Mo$_{8}$W$_{3}$Nb [No. 65], (010)-oriented surface, 4.7 Å film
functional: PET-OMAD-S (machine-learned potential)
surface energy γ: 3.8 J/m²